## In2SnO in P63/mmc
WC results
density of states within about 0.2 eV of the Fermi level: 0.350 states/eV per atom

## tantalum nitride Ta2N in No. 162
PET-MAD-S 1.6 (machine-learned potential) results
volume: 13 Å³/atom

## AuAg2In2 intermetallic in No. 107
LDA results
remark: doubtful: it includes the strain energy of another functional's geometry
formation energy: 0.0 eV/atom

## iron aluminum silicide Fe6AlSi in No. 123
HSE06 results
remark: doubtful: it relaxed to a cell whose proportions differ from the given one's by over 8%
theoretical band gap: 0.0 eV

## Co4InNi intermetallic in No. 187
PBEsol results
bulk modulus: 179 GPa

## UIr3B2 in P6/mmm, +0.5% uniaxial strain along [0001]
OFR2 results
net magnetic moment: 0.3 μB/atom

## cobalt platinum nickel silicide CoPt2Ni3Si6 in No. 99, uniaxial strain ∥ [110]: -1%
LAK results
density of states within about 0.4 eV of the Fermi level: 0.230 states/eV per atom

## MgNiAg4Si2S8 in No. 38
r2SCAN results
density of states within about 0.4 eV of the Fermi level: 0.172 states/eV per atom
spin polarisation near the Fermi level: -39.98 %
largest spin moment on one atom: 1.373 μB

## lanthanum thallium sulfide LaTlS2 in No. 166, with the lattice vectors of LaTlSe2
HSE06@PBE results
theoretical smallest direct gap: 3.154 eV

## Co3PtNi2 intermetallic in No. 10, uniaxial strain ∥ [010]: +2.25%
r2SCAN results
density of states within about 0.2 eV of the Fermi level: 0.780 states/eV per atom
spin polarisation near the Fermi level: -65.11 %
largest spin moment on one atom: 2.071 μB
energy relative to the unstrained cell: 6.356 meV/atom
uniaxial stress, positive in tension: 7.385 GPa

## Fe4STe3 in P4mm, +4.5% biaxial strain in the (001) plane
HSE06 results
theoretical band gap: 0.0 eV

## lead tin selenide Pb7SnSe8 in No. 225
PBEsol results
shear modulus (Hill average): 30.00 GPa
Young's modulus (Hill average): 75.96 GPa
elastic constant C11: 139.9 GPa
elastic constant C12: 11.20 GPa
elastic constant C44: 16.98 GPa
Poisson's ratio (Hill average): 0.266